Calculated properties

At the DFT-r2SCAN level, the (010) surface of La2ZnPtO6 (P21/c) (8.6 Å film) shows a mean nearest-neighbour (NN) spacing of 2.066 angstrom, a geometric slab thickness excluding atomic radii of 7.631 angstrom and a minimum interatomic distance of 1.948 angstrom. At the DFT-PBEsol level, the (0001) surface of Ca3WN3 (P63/m) (7.5 Å film) shows a mean nearest-neighbour (NN) spacing of 2.066 angstrom, a geometric slab thickness excluding atomic radii of 5.107 angstrom and a minimum interatomic distance of 1.855 angstrom. At the DFT-r2SCAN level, the (100) surface of Mo3CrC4 (Imm2) (4.3 Å film) shows a mean nearest-neighbour (NN) spacing of 2.016 angstrom, a geometric slab thickness excluding atomic radii of 2.725 angstrom and a minimum interatomic distance of 1.944 angstrom. According to DFT-r2SCAN, the (001) surface of Pd4Ag (Immm) (13.8 Å film) has a mean nearest-neighbour (NN) spacing of 2.720 angstrom, a geometric slab thickness excluding atomic radii of 12.38 angstrom and a minimum interatomic distance of 2.696 angstrom. At the DFT-HSE06 level, the (010) surface plane of Cd2OS (Cm) (7.7 Å film) shows a mean nearest-neighbour (NN) spacing of 2.212 angstrom, a geometric slab thickness excluding atomic radii of 6.738 angstrom and a minimum interatomic distance of 2.059 angstrom. At the DFT-PBEsol level, the (110) surface of MoCoSi (F-43m) (3.9 Å film) shows a mean nearest-neighbour (NN) spacing of 2.248 angstrom, a geometric slab thickness excluding atomic radii of 2.016 angstrom and a minimum interatomic distance of 2.209 angstrom. According to DFT-r2SCAN, the (100) surface plane of N3V4 (I4/mmm) (4.0 Å film) has a mean nearest-neighbour (NN) spacing of 1.963 angstrom, a geometric slab thickness excluding atomic radii of 2.462 angstrom and a minimum interatomic distance of 1.939 angstrom. At the DFT-r2SCAN level, the (100) surface plane of PSc5Se4 (I4/m) (12.8 Å film) shows a mean nearest-neighbour (NN) spacing of 2.602 angstrom, a geometric slab thickness excluding atomic radii of 12.39 angstrom and a minimum interatomic distance of 2.530 angstrom.